Simulation summary

Task: estimate the r2SCAN meta-GGA result for hexagonal YPdAl (0001) (top layer Y₃Pd, then Pd₂Al₃ and, on the other side, top layer Pd₂Al₃, then Y₃Pd).
Answer: avg. surface energy γ_s 1.59 J m-2 and mean direction-averaged surface stress (tensile positive) 0.6 N/m

Q: What does r2SCAN meta-GGA give for half-Heusler MnPtSn (111) (No. 216) (top layer Mn, then Pt)?
A: The work function φ is 3.70 eV.

Q: What does r2SCAN meta-GGA give for the (101) surface of Ta3Pd2 (I4/mmm) (ending in half a plane of Ta over Pd, Ta and Ta)?
A: The work function φ is 4.01 eV.

Task: estimate the r2SCAN+rVV10 with HSE06 band edges result for a vacancy on the Sb sublattice (VSb) in ZnAlSbTe (No. 160) (remark: further charges may be stable).
Answer: unpaired-spin count for q = +3 0.00, unpaired-spin count for q = +1 0.00, unpaired-spin count for q = 0 1, unpaired-spin count for q = -1 0.00 and unpaired-spin count for q = -3 0.00